Computed values

Compound; Case; Theory; Remark; Bulk energy of the parent phase with respect to monoclinic P21/c bulk [meV per cation]
unsupported 6-cation-layer (001) slab cleaved from ferroelectric o-ZrO2 (Pca21); polar axis c, with 2 × (OH⁻ added on the positive face and H⁺ added on the negative face) per 27 Å² cell, faces named by its polarization as cut; r2SCAN on r2SCAN+rVV10 geometries; not checked against measurements; 50.0
unsupported 8-cation-layer (011) slab cleaved from ferroelectric o-HfO2 (Pca21); polarization along c, H2O adsorbed on both sides, 4 per side per 37 Å² surface cell; r2SCAN+rVV10; not checked against measurements; 44.8
a free-standing (101) film of 8 cation layers cut from polar orthorhombic (Pca21) Hf0.5Zr0.5O2; polar axis c, Hf and Zr in alternate planes, with 2 × (F⁻ added on the positive face and O replaced by F on the negative face) per 37 Å² cell; r2SCAN on r2SCAN+rVV10 geometries; not checked against measurements; 54.6